With HSE06 on r²SCAN geometries, we obtain for an O atom (bonded to 3 Ga; to 4 Ga without the defect; 2.68 Å from the defect) at interstitial H (charge -1; as a hydroxyl; nearest metals Ga at 2.4 Å, Ga at 2.5 Å, Ga at 2.5 Å, Ga at 2.6 Å and Ga at 2.7 Å) in amorphous Ga$_2$O$_3$ (remark: such values missed their lab check; a learned potential made the glass; metals trap two of the electrons, and in HSE06 such forms are almost never as stable as charge +1; includes a lasting rearrangement of the glass) a nuclear quadrupole coupling constant C_Q of ¹⁷O of 4.68 MHz.
Calculations on Si–C bond cleavage by aqueous HF$_2$⁻ in the low-k organosilicate cluster model Si(OSiH$_3$)(OH)$_2$-CH$_3$ (microsolvated by 3 extra waters, 1 mol/L etchant, associative route) with B3LYP-D4/C-PCM (remark: this method missed its lab check) yield a G(top) − G(bottom) at 25 °C for the two points that set the ωB97M-V barrier of 180.4 kJ mol⁻¹.
Calculations on an adlayer of iPr-amd on Si-terminated NiSi2(111) (1.54 nm² cell, iPr-amd: N,N'-diisopropylacetamidinate) with r²SCAN+rVV10//rev-vdW-DF2 (remark: not checked against measurements) yield a coverage-dependent average formation energy per adsorbate, θ = 0.7 nm⁻², relative to CH$_4$, NH$_3$ and H$_2$ in the gas phase of 6.15 eV, a coverage-dependent average formation energy per adsorbate, θ = 1.3 nm⁻², relative to CH$_4$, NH$_3$ and H$_2$ in the gas phase of 6.15 eV, a coverage-dependent average formation energy per adsorbate, θ = 2.0 nm⁻², relative to CH$_4$, NH$_3$ and H$_2$ in the gas phase of 6.52 eV and a coverage-dependent average formation energy per adsorbate, θ = 2.6 nm⁻², relative to CH$_4$, NH$_3$ and H$_2$ in the gas phase of 6.90 eV.
Calculations on an H atom (of a hydroxyl; nearest O at 0.964 and 3.01 Å; its O has Ga at 1.88 Å (which has 3 O), In at 2.21 Å (6 O)) at an O vacancy holding two H (charge +2; as one H on metal and a hydroxyl; the missing O was bonded to 1 In, 1 Ga and 1 Zn; nearest metals Ga at 1.8 Å, In at 2.1 Å, Zn at 2.6 Å, Ga at 3.1 Å and Zn at 3.8 Å) in reduced-density amorphous InGaZnO$_4$ (ρ = 4.75 g cm⁻³) with r2SCAN meta-GGA (remark: such values missed their lab check, which had only other elements; a learned potential made the glass) yield a quadrupolar coupling C_Q(²H) of 0.306 MHz and an EFG tensor asymmetry of 0.08.
Calculations on gaseous WOBr4 (name: tetrabromooxotungsten) with ωB97X-D3(BJ) yield a W–O separation of 1.659 angstrom, a centre-to-ligand W–Br distance of 2.431 angstrom, a smallest ∠(Br–W–Br) of 87 °, a largest ∠Br–W–Br of 152 ° and a bond angle ∠(Br–W–O) of 104 °.
Calculations on the gas-phase dissociative electron attachment e⁻ + InHF → InH + F⁻ with r²SCAN-D4//ωB97X-D3(BJ) (remark: not checked against measurements) yield a thermochemical onset at 0 K of 0.53 eV.
With harmonic transition-state theory on r²SCAN+rVV10//rev-vdW-DF2, we obtain for the reaction Al(EtCp)(CH3)2* → Al(EtCp)(CH3)* + CH3* on Al/Ni-terminated NiAl(110) (remark: the same calculation in rev-vdW-DF2 missed its lab check on barriers) a log₁₀ of the forward rate constant k$_f$ (s⁻¹) at 200 °C of 8.4, a log₁₀ of the forward rate constant k$_f$ (s⁻¹) at 300 °C of 9.3, a log₁₀ of the forward rate constant k$_f$ (s⁻¹) at 400 °C of 9.8, a log10 of the backward rate constant in site⁻¹ s⁻¹ at 300 °C and unit coverages of 8.8 and a log10 of the reactive sticking probability at 300 °C of 0.0.
With harmonic transition-state theory on rev-vdW-DF2, we obtain for the elementary step Mo(NH$_2$)I$_2$* → Mo(NH$_2$)I* + I* on β-Mo$_2$N(001) (Mo/N termination) (remark: this method missed its lab check on barriers; the program warned about an electronic state) a log₁₀ of the forward rate constant k$_f$ (s⁻¹) at 200 °C of 10.1, a log₁₀ of the forward rate constant k$_f$ (s⁻¹) at 300 °C of 10.5, a log₁₀ of the forward rate constant k$_f$ (s⁻¹) at 400 °C of 10.8 and a log10 of the backward rate constant in site⁻¹ s⁻¹ at 300 °C and unit coverages of 5.9.
With HSE06 on r²SCAN geometries, we obtain for an O atom (bonded to 2 In and 2 Zn; 2.64 Å from the defect) at interstitial H (charge -1; as H on metal; nearest metals In at 2.0 Å, In at 2.1 Å, Zn at 2.4 Å, Zn at 2.6 Å and Zn at 2.7 Å) in a-InZnO (In:Zn = 1:3) (remark: such values missed their lab check; a learned potential made the glass; usually not the lowest form at this charge; the sign means little, as η is near 1) a nuclear quadrupole coupling constant C_Q of ¹⁷O of -2.21 MHz.
With r²SCAN+rVV10, we obtain for a surface Si atom (bonded to 4 Ni and Si, and to Ta of the adsorbate; level with the adsorbate-free surface's top heavy atom) beside reacted TaCl5 (split into Cl3Ta (on Ni and Si) and 2 × Cl (on Si)) on bare NiSi(010), in the setting Pnma, whose b is the shortest axis (coverage 0.89 per nm²) (remark: the thin slab distorts; the surface is metastable, as it has a lower form; other products may be lower) a shortest Si–Ni bond of 2.35 angstrom, a distance from Si to its farthest bonded Ni neighbor of 2.51 angstrom, a Si–Si bond length of 2.54 angstrom and a surface–adsorbate Si–Ta bond length of 2.46 angstrom.
Calculations on oxygen vacancy in amorphous indium–gallium–zinc oxide (In:Ga:Zn atomic ratio 2:1:1) (simulation cell of 171 atoms, sample ID 5) with DD-PBE0 + transition-state theory with r²SCAN prefactors (remark: a learned potential made the glass; not checked against measurements) yield an activation energy E$_a$ for diffusion of the defect with charge +2 between 100 and 400 °C of 1.50 eV and a log₁₀(D₀ / cm² s⁻¹) for charge state +2, 100–400 °C of -1.4.
Calculations on gaseous Cu(acac)(C2H4) (name: (acetylacetonato)(ethylene)copper) with ωB97X-D3(BJ) yield a centre-to-ligand Cu–O distance of 1.940 angstrom, a centre-to-ligand Cu–C distance of 2.003 angstrom, a C2H4-Cu-O angle of 131 degrees and an O–Cu–O angle of 98 °.
With PBEsol ΔSCF on HSE06 geometries, we obtain for a Zn atom (bonded to 3 O at 1.85 to 1.93 Å; 2.9 Å from the defect's centre; 1.5 Å into the amorphous In3GaZn2O8 from the interface) at an O vacancy with added H (charge +3; 0.3 Å into the amorphous HfO2 from the interface) in a stack of a-HfO$_2$-coated a-In$_3$GaZn$_2$O$_8$ (remark: atoms' shifts narrowly missed their lab check; one small model of the interface; includes a wider rearrangement of the stack; atoms move off their sites; the passivant doesn't stay bonded at the defect) a ΔE$_B$(Zn 2p) referenced to the average line position inside the a-In$_3$GaZn$_2$O$_8$ layer without the defect of 1.25 eV, a ΔE$_{init}$(Zn 2p) relative to the mean binding energy inside defect-free a-In$_3$GaZn$_2$O$_8$ of 1.48 eV and a final-state relaxation component of the zinc 2p photoemission shift from the average line inside the amorphous In$_3$GaZn$_2$O$_8$ before the defect is introduced of -0.23 eV.
Calculations on an O atom (neighbours Ga at 1.83 Å (which has 3 O), In at 2.16 Å (5 O), In at 2.29 Å (5 O); 2.95 Å from the defect) at an O vacancy (charge +1; the missing O was bonded to 3 In and 1 Ga; nearest metals Ga at 1.9 Å, In at 2.3 Å, In at 2.5 Å, In at 2.8 Å and In at 3.5 Å) in amorphous multicomponent oxide with In, Ga and Zn cations in a mole ratio of 10:1:1 with LAK on r²SCAN geometries (remark: a learned potential made the glass; this form is never the stable one in HSE06) yield a s-projected atomic spin population (PAW sphere) of 0.005 electrons and a n$_p$↑ − n$_p$↓ within the atomic PAW sphere of 0.064 electrons.
Calculations on Mg at a substitutional site (MgSi) in silicon (Si) (total magnetization (μB): 3 for q = +1, 2 for q = 0) with DD-r²SCAN (remark: the spin is unsure; such values missed their lab check) yield a relaxation energy in charge state +1, from the equilibrium geometry of charge state 0 of 0.12 eV, a Huang–Rhys factor S for relaxation in charge state +1 from the geometry of charge state 0 of 4.8, an accepting-mode phonon energy ħΩ for charge state +1, along the +1/0 configuration coordinate of 25 meV, a relaxation energy in charge state 0, from the equilibrium geometry of charge state +1 of 0.13 eV, a Huang–Rhys factor S for relaxation in charge state 0 from the geometry of charge state +1 of 4.8 and an accepting-mode phonon energy ħΩ for charge state 0, along the +1/0 configuration coordinate of 27 meV.
With DD-r²SCAN, we obtain for substitutional Hf on the Al site (HfAl) in theta-alumina (C2/m) (most favourable atomic arrangement for each defect charge) (remark: not checked against measurements) a relaxation volume for q = -1, E$_F$ at the VBM of 12.8 Å³, a relaxation volume in charge state -1 with the Fermi level at the conduction band minimum of 5.5 Å³, a strain derivative of the defect formation energy, dE_f/dε, for biaxial tension in the (001) plane, q = -1, E$_F$ at the VBM of -301 meV/% and a slope of defect formation energy vs. tensile strain, uniaxial stress along [100], charge -1, Fermi level at the valence band edge of -108 meV/%.
Calculations on the splitting of adsorbed SiBr$_2$Cl$_2$ into adsorbed SiBr$_2$Cl and one chlorine adatom on the silicon-terminated (10$\bar{1}$1) plane of hexagonal MoSi$_2$ with harmonic transition-state theory on RPBE//rev-vdW-DF2 yield a log10 of the reactive sticking probability at 300 °C of -16.2.
With r2SCAN meta-GGA, we obtain for an O atom (bonded to 2 In and 2 Zn; 3.58 Å from the defect) at an O vacancy (charge +2; the missing O was bonded to 4 In; nearest metals In at 2.3 Å, In at 2.3 Å, In at 2.3 Å, In at 2.5 Å and In at 3.3 Å) in a-InZnO (In:Zn = 1:1) (remark: not checked against measurements; a learned potential made the glass; the structure isn't a minimum in HSE06; includes a lasting rearrangement of the glass; without the cell's charged background, about 0.2 eV higher per unit of positive charge; with the core hole its sign may differ) an initial-state oxygen 1s core-electron binding energy minus its mean value in the film without defects of -0.38 eV and an initial-state oxygen 1s core-electron binding energy minus that of the same atom without the defect of -0.10 eV.
With LAK on r²SCAN geometries, we obtain for an O atom (bonded to 1 In and 3 Zn at 1.90 to 2.16 Å) in amorphous multicomponent oxide with In, Ga and Zn cations in a mole ratio of 2:1:3 (quenched structure 2, no defects) (remark: such values missed their lab check; a learned potential made the glass) a nuclear quadrupole coupling constant C_Q of ¹⁷O of 3.10 MHz.
With HSE06 (partly with r²SCAN force constants) + T-matrix and Boltzmann transport, we obtain for Au on Ga's site in wurtzite GaN (P63mc) (charge +1, 3 unpaired electrons, no free-carrier scattering, 1e20 defects/cm³) (remark: the same calculation in r2SCAN missed its lab check on dopants that give free carriers; the defect's scattering is probably a little low; leaves out scattering by the defect's spin or reorientation; from a small supercell, whose images affect the defect strongly) a κ$_{lat}$ perpendicular to c at 300 K of 89.6 W/(m·K) and a phonon thermal conductivity parallel to the c-axis at T = 300 K of 86.5 W/(m·K).
Calculations on pseudomorphic Ru/Hf(0001) with r²SCAN+rVV10 (remark: this method missed its lab check on wetting; the slab's magnetism may be an artefact) yield an energy change per atom on transferring metal from its unstrained bulk to monolayer 1 (negative when it wets) of 0.05 eV, a per-atom energy of added monolayer 2 with the unstrained bulk metal as zero of 1.45 eV, a per-atom energy of added monolayer 3 with the unstrained bulk metal as zero of 0.73 eV, a change in surface energy on adding the first monolayer, relative to the bulk metal of 0.08 J/m², a monolayer binding energy per adatom, relative to atoms in vacuum, for the first ML (> 0 if bound) of 6.62 eV and an energy change per atom on swapping the first monolayer with the substrate's outermost layer of -0.46 eV.
With HSE06 hybrid DFT, we obtain for an in-plane V_S–V_S divacancy in free-standing monolayer 1T-PtS$_2$ (remark: the defect holds the carrier little better than the perfect sheet does; an unsure charge correction; such values missed their lab check) a (2+/1+) CTL above the VBM of -0.19 eV, a (2+/1+) CTL below the CBM of 2.88 eV and a Fermi-level position of the +2/+1 charge-state transition, with the vacuum level as zero of -7.21 eV.
Calculations on N on F's site in CaF2 (Fm-3m) with DD-RSH-CAM (remark: the carriers may be the host's own; a charge may not be stable; a further charge may be stable) yield a most positive stable charge of 4 e.
With rev-vdW-DF2, we obtain for H$_2$O adspecies on the Si-terminated (011) surface of PtSi (cell axes b < a < c) an adsorption zero-point energy difference, adsorbed minus free state of 0.08 eV, a net charge of the adsorbed species by Bader analysis of -0.03 e, a ΔΦ upon adsorption (1 adsorbate per 1.58 nm²) of -0.43 eV and a harmonic ν$_{max}$ of the adsorbate of 3486 cm⁻¹.
Calculations on a (111)-oriented surface of orthorhombic dinickel silicide (Ni$_2$Si) (Pnma) (outer planes as cut: Si/Si/Ni2/Si at depths of 0.0/0.2/0.4/0.6 Å, axes: 5.0 × 3.7 × 7.0 Å) with r²SCAN+rVV10//rev-vdW-DF2 (remark: not checked against measurements) yield a specific surface energy (at mid-range chemical potentials) of 2.4 J/m².
Calculations on the gas-phase DEA channel C$_5$F$_{10}$O + e⁻ → (CF$_3$)$_2$CFCO + CF$_3$⁻ (parent molecule: perfluoro(3-methyl-2-butanone)) with PBE0-D3(BJ)//ωB97X-D3(BJ) (remark: not checked against measurements) yield a thermochemical onset at 0 K of 1.77 eV.
With HSE06 hybrid DFT, we obtain for 12.5 cation% Si-substituted m-phase HfO$_2$ (P21/c) with sequential dopant filling of contiguous cation layers stacked along the a direction of the polar phase (σ = 0, Hf$_{28}$Si$_4$O$_{64}$ supercell) (remark: not checked against measurements) a shortest pseudocubic lattice parameter of 5.074 angstrom, a pseudocubic lattice parameter b$_{pc}$, with a$_{pc}$ ≤ b$_{pc}$ ≤ c$_{pc}$ of 5.131 angstrom and a maximum pseudocubic lattice parameter of 5.295 angstrom.
With r2SCAN meta-GGA, we obtain for Ta on Al's site in α-AlF3 (R-3c) a minimum Ta–F interatomic distance in charge state +1 of 1.95 angstrom, a displacement of Ta from the lattice site in charge state +1 of 0.01 angstrom, a minimum Ta–F interatomic distance in charge state 0 of 2.04 angstrom, a displacement of Ta from the lattice site in charge state 0 of 0.00 angstrom, a minimum Ta–F interatomic distance in charge state -1 of 1.92 angstrom and a displacement of Ta from the lattice site in charge state -1 of 0.58 angstrom.
With r²SCAN-D4/SMD//B3LYP-D4, we obtain for the aqueous oxidation of the Ge-Si bond of Ge(SiH3)(OH)2-SiH3 (a cluster model of SiGe) by H2O2 with H3O⁺ (3 further explicit waters, etchant at 1 mol/L, its parts already together, multistep oxidation) (remark: this method missed its lab check; ωB97M-V's barriers for Ge and SiGe are far above those from measured etch rates) a largest free energy barrier at 25 °C measured from the reactants or any preceding minimum of 82.5 kJ mol⁻¹ and a log10 of the Eyring rate constant per bond (s⁻¹) at 25 °C and 1 M preassociated etchant of -1.7.
With optB88-vdW//rev-vdW-DF2, we obtain for the reaction MoOF4(g) + 3 HCOOH(g) → Mo(s) + 3 CO2(g) + H2O(g) + 4 HF(g) (remark: this method missed its lab check, putting depositions too far uphill) a reaction energy (electronic) of 1.55 eV, a ΔG$_{rxn}$ (200 °C, each gas at 1 bar) of -1.01 eV, a ΔG$_{rxn}$ (300 °C, each gas at 1 bar) of -1.51 eV and a ΔG$_{rxn}$ (400 °C, each gas at 1 bar) of -2.02 eV.
With RPBE//rev-vdW-DF2, we obtain for the reaction CH3CHO* + O* → CH3CO* + OH* on W(110) an activation energy relative to the separately adsorbed reactants of 1.60 eV.
Calculations on one H atom captured by the Au monovacancy in cubic purple plague (AuAl$_2$) (Fm$\bar{3}$m) (H adjacent to 4 Al) with r2SCAN meta-GGA yield a H Bader charge of -0.95 e and a H Bader volume of 9.8 Å³.